Within r²SCAN+rVV10, monoclinic K2Dy2USe6 (space group C2/m) (remark: 4f levels left out) is found to have a formation energy with SOC of -1.897 eV atom⁻¹.
PmBiPa$_2$O$_8$ (space group Pmmm) was studied in r²SCAN (remark: 4f levels left out), where its formation energy with SOC equals -3.359 eV atom⁻¹.
Within r²SCAN, Ba$_2$PrPaO$_6$ (space group P2$_1$/c) (remark: 4f levels left out) is found to have a formation energy with SOC of -3.553 eV atom⁻¹.
Ag4InBi (space group F-43m) was studied in r²SCAN, where its formation energy with SOC equals 0.068 eV atom⁻¹.
LiUNpSe4 (space group Imma) was studied in r²SCAN+rVV10, where its formation energy with SOC equals -1.577 eV atom⁻¹.
Rb$_4$Sm$_3$PuS$_8$ (space group R-3m) was studied in r²SCAN+rVV10 (remark: 4f levels left out), where its formation energy with SOC equals -2.099 eV atom⁻¹.
Tl$_2$PbPuSe$_4$ (space group P2/m) was studied in r²SCAN+rVV10, where its formation energy with SOC equals -0.897 eV atom⁻¹ and its DOS at the Fermi level (SOC included) equals 0.16 per eV per atom.
Nd$_2$ThPN$_5$ (space group I4/mcm) was studied in r²SCAN (remark: 4f levels left out), where its formation energy with SOC equals -1.540 eV atom⁻¹.
rhombohedral Tl3Ho3US8 (space group R-3m) was studied in r²SCAN+rVV10 (remark: 4f levels left out), where its formation energy with SOC equals -1.692 eV atom⁻¹.
Within r²SCAN, orthorhombic Pb2PdUS5 (space group Cmc2_1) is found to have a formation energy with SOC of -0.867 eV atom⁻¹ and a DOS at the Fermi level (SOC included) of 0.21 per eV per atom.
Cs2DyNp3O12 (space group R-3m) was studied in r²SCAN, where its formation energy with SOC equals -3.018 eV atom⁻¹.
Within r²SCAN, Pm$_2$UO$_6$ (space group Immm) (remark: 4f levels left out) is found to have a formation energy with SOC of -3.690 eV atom⁻¹.
Within r²SCAN+rVV10, K$_2$Er$_2$NpSe$_6$ (space group C2/m) (remark: 4f levels left out) is found to have a formation energy with SOC of -1.912 eV atom⁻¹.
Within r²SCAN+rVV10, Fr$_2$AmCl$_8$ (space group C2/m) is found to have a formation energy with SOC of -1.824 eV atom⁻¹.
Within r²SCAN+rVV10, Bi$_2$Sb$_3$ (space group Cm) is found to have a formation energy with SOC of 0.019 eV atom⁻¹.
Within r²SCAN, trigonal SrErNpO6 (space group P-31c) (remark: 4f levels left out) is found to have a formation energy with SOC of -3.249 eV atom⁻¹.
Ca$_3$Tm$_2$UN$_6$ (space group C2/m) was studied in r²SCAN (remark: 4f levels left out), where its formation energy with SOC equals -1.749 eV atom⁻¹.
Dy2NpN4 (space group Pbam) was studied in r²SCAN (remark: 4f levels left out), where its formation energy with SOC equals -1.794 eV atom⁻¹.